formula	symmetry	case	functional	remark	result
ordered Mg₀.₂₅Zn₀.₇₅Se	P4̄3m, No. 215	interstitial gold (Auᵢ), ordered alloy	DD-RSH-CAM	a lower state may be missing; a charge may not be stable; this method missed its lab check on levels	zero phonon line (hole capture at charge 0) 2.90 eV; relaxation energy (hole capture at charge 0) 0.52 eV; emission peak if radiative (hole capture at charge 0) 2.39 eV; emission width at 300 K (hole capture at charge 0) 0.40 eV
α-cristobalite SiO2(101) with 4.9 single silanols per nm²	-	band of the bend of OH bonded to Si (mixed with the Si-O stretch of OH bonded to Si; motion of the slab's own bonds; 2 modes per cell) at the reacting site before the step O-H* + HfCp2Me2 → O-Hf(C5H5)2Me* + CH4, 1.6 nm² cell	GGA-PBEsol	such values missed their lab check in r2SCAN+rVV10	harmonic wavenumber (intensity-weighted mean) 991 cm-1
α-Al2O3	R-3c	Ag on Al's site, charge 0, spin 1, about C3 symmetry, nucleus: Al with 6 O at 1.82 to 1.99 Å, 3.25 Å from the atom with the most spin, mean of 3 alike	PBEsol on HSE06 geometries	the isotropic part lacks core polarization	isotropic ²⁷Al hyperfine coupling a -2.12 MHz; axial ²⁷Al hyperfine coupling b (A∥ = a + 2b) 0.39 MHz
Al2O3 on cation-terminated In0.5Ga0.5As(001)	-	O atom (bonded to 3 Al at 1.75 to 1.84 Å; 1.7 Å from the defect's centre; 2.2 Å into the amorphous Al2O3 from the interface) at an O vacancy (charge +2; 1.7 Å into the amorphous Al2O3 from the interface) in a stack	r²SCAN ΔSCF on HSE06 geometries	atoms' shifts narrowly missed their lab check; one small model of the interface; the alloy is an ordered stand-in	core-level O 1s binding-energy shift (relative to the mean line inside the amorphous Al2O3 without the defect) 1.47 eV
amorphous ternary oxide containing indium and gallium in a mole ratio of 3 to 1	-	In atom (with a share of the trapped electrons; neighbours O at 2.24, 2.25, 2.30 and 2.33 Å; nearest metal In at 3.01 Å; 1.65 Å from the defect) at an O vacancy (charge 0; the missing O was bonded to 3 In and 1 Ga; nearest metals In at 1.7 Å, In at 2.0 Å, Ga at 2.4 Å, In at 2.7 Å and In at 3.6 Å)	HSE06 ΔSCF on r²SCAN geometries	not checked against measurements; a learned potential made the glass	core-level In 3d binding-energy shift (relative to its element's mean in the defect-free film) -0.12 eV
an extra Zn atom in amorphous Ni55W45	-	relaxed from the largest voids, mean over sites	r²SCAN	not checked against measurements; a learned potential made the glass	solution energy (against bulk Zn) -0.12 eV
IrO2	P42/mnm	Li migration by the interstitial mechanism	r²SCAN	-	Bader charge of Li (at the transition state) 0.88 e; magnetic moment of Li (at the transition state) 0 μB; relaxation volume (at the transition state) 4.9 Å³; shortest Li-O distance (at the transition state) 1.77 Å
amorphous In-Ga-Zn oxide (In:Ga:Zn = 3:1:1)	-	O atom (bonded to 1 In, 1 Ga and 1 Zn; 3.50 Å from the defect) at an O vacancy holding one H (charge -1; as H on metal; the missing O was bonded to 2 In and 2 Zn; nearest metals Zn at 1.7 Å, Zn at 1.9 Å, In at 2.4 Å, Zn at 2.5 Å and Ga at 3.2 Å)	r²SCAN	not checked against measurements; a learned potential made the glass; it may ionize in a larger cell; metals trap two of the electrons, and in HSE06 such forms are almost never as stable as charge +1; includes a lasting rearrangement of the glass; without the cell's charged background, about 0.2 eV higher per unit of positive charge; with the core hole its sign may differ	initial-state O 1s binding-energy shift (relative to its element's mean in the defect-free film) -0.39 eV; initial-state O 1s binding-energy shift (relative to the same atom without the defect) -0.52 eV
amorphous phase of MgAl₂O₄	-	one Kr atom, lowest-energy site in one cell, centered 1.63 Å from the nearest atom of the pristine glass, shortest contact Kr–O 2.63 Å	r²SCAN on r²SCAN+rVV10 geometries	not checked against measurements; a learned potential made the glass; bonds of the glass change	solution energy (from the free gas, negative if bound) 3.10 eV
SiBr3I adsorbed on Si-terminated HfSi(210) (axes b < c < a)	-	-	r²SCAN+rVV10//rev-vdW-DF2	the same calculation in rev-vdW-DF2 missed its lab check on binding energies; an adsorbate has partly split; a pose with a barely broken bond is lower; some starts fell apart, so it may be short-lived	harmonic free energy of adsorption at 10 Pa (200 °C) -1.11 eV; harmonic free energy of adsorption at 10 Pa (300 °C) -0.87 eV; harmonic free energy of adsorption at 10 Pa (400 °C) -0.63 eV
monoclinic HfO2	P21/c	W on Hf's site next to interstitial H, charge 0, C1 symmetry, local vibrational mode: the 2nd highest of 3, a bend or wag of H across its bond to W	HSE06 at r²SCAN's lattice	-	harmonic wavenumber 1260 cm-1
Pt(111), with a quarter layer of O in fcc hollows (2×2)	-	C atom (in C5H4N; bonded to H, N and C) of reacted pyridine (split into C5H4N (on O and Pt) and H (on Pt)), coverage 0.94 per nm²	RPBE ΔSCF on r²SCAN+rVV10 geometries	its lab check passed, but had no case like this; other products may be lower	core-level C 1s binding energy (from the Fermi level, calibrated to one measured line) 284.61 eV
Ga dangling bond with three N back-bonds and added NH₂ near the Si₃N₄ interface on the polar faces of GaN	-	depth 0.6 Å in the GaN, Ga-polar (0001) face against Si₃N₄, interface 1	HSE	one site in one model; shallow levels aren't counted; a lower structure may be missing; its depth differs with its charge	stable charge across the gap of GaN 0.00 e
rutile titania	P4₂/mnm, No. 136	substitutional cobalt on the titanium site (Co_Ti), charge +2, spin 3/2, about Cs symmetry, nucleus: O with 3 Ti at 1.94 to 1.97 Å, 3.31 Å from the atom with the most spin, mean of 2 alike	DD-PBE0 on HSE06 geometries	a lower, rearranged state exists	isotropic ¹⁷O hyperfine coupling a -0.94 MHz; axial ¹⁷O hyperfine coupling b (A∥ = a + 2b) -1.27 MHz; quadrupole coupling eQVzz/h of ¹⁷O 1.43 MHz; net spin on the atom (in its Voronoi cell) 0.020 electrons
amorphous ternary oxide containing gallium and zinc in a mole ratio of 1 to 1	-	Zn atom (bonded to 4 O; 2.43 Å from the defect) at interstitial H (charge -1; as a hydroxyl; nearest metals Zn at 2.4 Å, Zn at 2.4 Å, Zn at 2.6 Å, Zn at 2.7 Å and Zn at 3.2 Å)	r²SCAN	such values missed their lab check; a learned potential made the glass; metals trap two of the electrons; includes a lasting rearrangement of the glass	quadrupole coupling C_Q of ⁶⁷Zn -7.8 MHz; field-gradient asymmetry η 0.45
H-terminated Si₀.₅Ge₀.₅(100)-(2×1) with one H per dimer atom	-	etch step (*Si)SiH3 → *SiH + SiH2(g) (SiH2 leaving; once the site has reacted with 2 H2), reacting Si with initial Si–H 1.48, 1.48, 1.49 Å and Si–Si 2.35 Å, 1.48 Å and 2.35 Å bonds cleaved, 1.22 nm² supercell	rev-vdW-DF2//r²SCAN+rVV10	r2SCAN+rVV10 missed its lab check on barriers; one random arrangement of the alloy; the products lie above the transition state; the saddle covers only part of the step	activation barrier 1.59 eV; overall barrier (largest rise from any state to a later one, desorption included) 2.56 eV
gaseous MoCp2	-	name: bis(cyclopentadienyl)molybdenum	ωB97M-V//ωB97X-D3(BJ)	-	adiabatic electron affinity 0.45 eV
a-InGaZnO₄ cooled at a rate of 270 × 10¹² K/s	-	O atom (of those within 4 Å) whose 1s level changes most at an O vacancy holding one H (charge -1; with two electrons trapped on metals)	r²SCAN ΔSCF	not checked against measurements; a learned potential made the glass; without the cell's charged background, about 0.2 eV higher per unit of positive charge; most sites may ionize in a larger cell; some sites aren't minima in HSE06; some sites include a lasting rearrangement of the glass; most sites are probably less stable than at charge +1	core-level O 1s binding-energy shift (relative to its element's mean in the defect-free film, mean over 26 sites) -0.28 eV; core-level O 1s binding-energy shift (relative to its element's mean in the defect-free film, lowest of 26 sites) -1.50 eV; core-level O 1s binding-energy shift (relative to its element's mean in the defect-free film, highest of 26 sites) 0.81 eV; core-level O 1s binding-energy shift (relative to its element's mean in the defect-free film, mean over the 3 sites where it's bonded to 1 Ga and 2 Zn) 0.02 eV; core-level O 1s binding-energy shift (relative to its element's mean in the defect-free film, mean over the 4 sites where it's bonded to 1 In and 2 Ga) -0.04 eV
Ga replacing Si near the interface of SiO₂ on the polar Al₀.₂₅Ga₀.₇₅N surfaces	-	2.0 Å inside the a-SiO₂ layer, measured from interface 2 with the N-face (0001̄) of Al₀.₂₅Ga₀.₇₅N, site bonded to 1 N atoms and 3 O atoms	HSE	one site in one model; this method missed its lab check; includes rebonding	vertical level above valence band of Al0.25Ga0.75N (charge 0 to -1) 2.44 eV; relaxation energy after the vertical transition (charge 0 to -1) 1.23 eV; vertical level above valence band of Al0.25Ga0.75N (charge -1 to 0) 0.23 eV; relaxation energy after the vertical transition (charge -1 to 0) 0.99 eV; mass-weighted displacement ΔQ between the charge states (0/-1) 8.8 amu^½ Å
C2(ads) on O-precovered Ru(101̄5) with an O areal density of 8.9 × 10^14 cm⁻²	-	A = 1.35 nm²	rev-vdW-DF2	the layer rearranges into a higher form than its reference, and a lower one may exist; the search may have missed a lower arrangement of the layer	net Bader charge on the adsorbate -0.83 e; work function change on adsorption 0.32 eV; highest harmonic wavenumber of the adsorbate 1339 cm-1
bixbyite indium sesquioxide	-	interstitial fluorine paired with substitutional zirconium on the indium site (Fᵢ–Zr_In), charge state +1, total spin 1/2, In site with CN = 6 (avg. In–O 2.19 Å), point group ≈ C1	PBEsol on HSE06 geometries	a lower, rearranged state exists	net spin on all the F atoms 0.09 electrons; net spin on all the In atoms -0.01 electrons; net spin on all the O atoms 0.93 electrons; net spin on all the Zr atoms -0.01 electrons
tungsten monocarbide (WC)	P6̄m2, No. 187	freestanding 0.71-nm-thick (0001)-oriented thin film, 5 atomic layers, W-terminated on both sides, ordered Cl adlayer of 6.8 atoms/nm² on the top surface, T = 300 K, transport along [112̄0], projected onto atomic spheres	r²SCAN	the adsorbed atoms are so close that they probably repel and overlap	share of the ballistic conductance (on the adsorbed Cl) 1.8 %; share of the ballistic conductance (layer 1 from the top, W) 34.7 %; share of the ballistic conductance (layer 2 from the top, C) 1.8 %; share of the ballistic conductance (layer 3 from the top, W) 20.1 %; share of the ballistic conductance (layer 4 from the top, C) 3.7 %; share of the ballistic conductance (layer 5 from the top, W) 37.8 %
clean GaN(101̄0) surface	-	F atom (bonded to N of the surface) of reacted SF6 (split into F3S (on N), F (on N) and 2 × F (on Ga)), 1.01 nm⁻² coverage	r²SCAN ΔSCF on r²SCAN+rVV10 geometries	its lab check passed, but had no case like this; other products may be lower; less sure, as electrons probably drifted into a level that the hole pulls down	core-level F 1s binding energy (from the vacuum level of the adsorbate-free surface, calibrated to one measured line) 690.60 eV
reaction Rh(C2H4)2(Cp)* + H* → Rh(C2H4)2* + CpH* on Rh(100)	-	-	harmonic transition-state theory on r²SCAN+rVV10//rev-vdW-DF2	the same calculation in rev-vdW-DF2 missed its lab check on barriers; the path may rise further; the barrier may be far too high, as the path may not begin at the reactant's lowest pose; only an estimate, as no saddle converged	log10 of the backward rate constant in s⁻¹ (300 °C, per site at unit coverages) 0.2